Calculated properties

At the PBEsol level, orthorhombic HfO8Ti3 in C222, no. 21 (at p = 16 GPa) shows a conduction-band effective mass of 0.55 m₀.